First-principles data

[r2SCAN meta-GGA] beta-Ga2O3 (C2/m) containing 1.6×10²¹ fluorine atoms per cubic centimeter in place of 2.78% of its oxygen atoms, dopants: neutral and periodic, site neighbors: 3 Ga (1 tetrahedral), lattice: undoped r2SCAN, site symmetry: m, SOC: off (remark: the same calculation in HSE06 missed its lab check; another form is close in energy, and other methods may prefer it): Burstein–Moss shift of the undoped host at the same electron concentration in the rigid-band approximation = 1.370 eV, rigid-band conductivity effective mass of the pure host at the same free-electron density = 0.485 m₀, unscreened Drude plasma frequency of the pure host with equivalent rigid-band electron doping = 2.12 eV
[TASK on r2SCAN geometries] F-43m GaAs with [Sn_Ga] = 1.4×10²¹ cm⁻³ (6.25% of Ga sites), periodically repeated neutral dopants, lattice constants fixed at the undoped r2SCAN values, no SOC (remark: the same calculation in HSE06 missed its lab check; the sampled k-points may miss some valleys): increase in the optical gap ΔE_g,opt (undoped host, equal electron density in jellium) = 0.876 eV, m*_e,opt of the undoped host at matched carrier density with jellium compensation = 0.237 m₀, Drude plasma frequency of the pristine host with the same electron concentration and a uniform compensating background = 2.83 eV
[TASK on r2SCAN geometries] F-43m GaAs host with carbon incorporated at 3.7% of the arsenic lattice positions (8.1×10²⁰ cm⁻³), periodically repeated neutral dopants, lattice constants fixed at the undoped r2SCAN values, no SOC (remark: the same calculation in HSE06 missed its lab check): blue shift of the absorption edge = 0.144 eV, hole optical effective mass = 0.417 m₀, bare plasma frequency ω_p = 1.64 eV
[HSE06 on r2SCAN geometries] InGaZnO4 (space group R3m) doped with 1.4×10²¹ cm⁻³ W on 11.1% of the Ga sites, non-SOC calculation, crystal with distinct Ga and Zn layers, ordered array of charge-neutral dopants, local symmetry C_s, undoped lattice constants from r2SCAN (remark: this method missed its lab check; another form is close in energy, and other methods may prefer it): Burstein–Moss shift of the undoped host at the same electron concentration in the rigid-band approximation = 1.341 eV, rigid-band conductivity effective mass of the pure host at the same free-electron density = 0.455 m₀, unscreened Drude plasma frequency of the pure host with equivalent rigid-band electron doping = 2.03 eV
[LAK on r2SCAN geometries] GaN (P63mc) with Be on 1.39% of the Ga sites (6.1×10²⁰ cm⁻³), periodic array of neutral dopants, at the undoped r2SCAN lattice, no spin-orbit coupling (remark: the same calculation in HSE06 missed its lab check): optical bandgap increase with E_F lowered rigidly in the undoped host bands to give the same hole count = 0.170 eV, optical hole mass with E_F shifted rigidly in the undoped host bands to give the same hole count = 1.49 m₀, unscreened free-carrier plasma energy from rigid emptying of the undoped host's valence bands to the same hole concentration = 0.751 eV
[TASK on r2SCAN geometries] F-43m InAs with [Be_In] = 1.1×10²¹ cm⁻³ (6.25% of In sites), periodic impurity array (q = 0), undoped r2SCAN+rVV10 latt. params., w/o SOC (remark: the same calculation in HSE06 missed its lab check): optical bandgap increase with E_F lowered rigidly in the undoped host bands to give the same hole count = 0.574 eV, optical hole mass with E_F shifted rigidly in the undoped host bands to give the same hole count = 0.484 m₀, unscreened free-carrier plasma energy from rigid emptying of the undoped host's valence bands to the same hole concentration = 1.78 eV
[TASK on r2SCAN geometries] Ge (Fd-3m) with As on 0.781% of the Ge sites (3.4×10²⁰ cm⁻³), periodic array of neutral dopants, at the undoped r2SCAN lattice, no spin-orbit coupling, conduction band edge taken at L (remark: the same calculation in HSE06 missed its lab check; the sampled k-points may miss some valleys): increase in the optical gap ΔE_g,opt (undoped host, equal electron density in jellium) = 0.370 eV, m*_e,opt of the undoped host at matched carrier density with jellium compensation = 0.149 m₀, Drude plasma frequency of the pristine host with the same electron concentration and a uniform compensating background = 1.78 eV
[HSE06 on r2SCAN geometries] Hf-doped ZnO (P63mc, 6.25% of Zn sites substituted, 2.6×10²¹ cm⁻³), periodically repeated neutral dopants, lattice constants fixed at the undoped r2SCAN values, no SOC (remark: this method missed its lab check): Burstein–Moss shift of the undoped host at the same electron concentration in the rigid-band approximation = 2.791 eV, rigid-band conductivity effective mass of the pure host at the same free-electron density = 0.668 m₀, unscreened Drude plasma frequency of the pure host with equivalent rigid-band electron doping = 3.31 eV
[TASK on r2SCAN geometries] F-43m InAs host with zinc incorporated at 3.7% of the indium lattice positions (6.6×10²⁰ cm⁻³), periodic impurity array (q = 0), undoped r2SCAN+rVV10 latt. params., w/o SOC (remark: the same calculation in HSE06 missed its lab check): optical bandgap increase with E_F lowered rigidly in the undoped host bands to give the same hole count = 0.403 eV, optical hole mass with E_F shifted rigidly in the undoped host bands to give the same hole count = 0.464 m₀, unscreened free-carrier plasma energy from rigid emptying of the undoped host's valence bands to the same hole concentration = 1.40 eV
[HSE06 on r2SCAN geometries] F-43m GaAs host with silicon incorporated at 3.12% of the arsenic lattice positions (6.9×10²⁰ cm⁻³), periodically repeated neutral dopants, lattice constants fixed at the undoped r2SCAN values, no SOC (remark: this method missed its lab check): blue shift of the absorption edge = 0.398 eV, hole optical effective mass = 0.398 m₀, bare plasma frequency ω_p = 1.54 eV
[r2SCAN meta-GGA] Br-doped ZnO (P63mc, 6.25% of O sites substituted, 2.6×10²¹ cm⁻³), periodically repeated neutral dopants, lattice constants fixed at the undoped r2SCAN values, no SOC (remark: the same calculation in HSE06 missed its lab check): Burstein–Moss shift of the undoped host at the same electron concentration in the rigid-band approximation = 1.998 eV, rigid-band conductivity effective mass of the pure host at the same free-electron density = 0.584 m₀, unscreened Drude plasma frequency of the pure host with equivalent rigid-band electron doping = 2.50 eV
[TASK on r2SCAN geometries] heavily thallium-doped germanium (Fd-3m, 3.12% of sites substituted, 1.4×10²¹ cm⁻³), neutral dopants on a regular lattice, r2SCAN cell of the dopant-free crystal, SOC off, L valley used for the CBM (remark: the same calculation in HSE06 missed its lab check): blue shift of the absorption edge = 0.742 eV, hole optical effective mass = 0.297 m₀, bare plasma frequency ω_p = 2.52 eV
[r2SCAN meta-GGA] F-43m InAs host with tellurium incorporated at 3.7% of the arsenic lattice positions (6.6×10²⁰ cm⁻³), periodic impurity array (q = 0), undoped r2SCAN+rVV10 latt. params., w/o SOC (remark: the same calculation in HSE06 missed its lab check): Burstein–Moss shift of the undoped host at the same electron concentration in the rigid-band approximation = 1.449 eV, rigid-band conductivity effective mass of the pure host at the same free-electron density = 0.239 m₀, unscreened Drude plasma frequency of the pure host with equivalent rigid-band electron doping = 1.95 eV
[LAK on r2SCAN geometries] β-Ga2O3 (C2/m) with H on 2.78% of the O sites (1.6×10²¹ cm⁻³), periodic array of neutral dopants, site beside 3 Ga (1 of them tetrahedral), at the undoped r2SCAN lattice, site symmetry m, no spin-orbit coupling (remark: the same calculation in HSE06 missed its lab check; another form is close in energy, and other methods may prefer it): Burstein–Moss shift of the undoped host at the same electron concentration in the rigid-band approximation = 1.350 eV, rigid-band conductivity effective mass of the pure host at the same free-electron density = 0.483 m₀, unscreened Drude plasma frequency of the pure host with equivalent rigid-band electron doping = 2.13 eV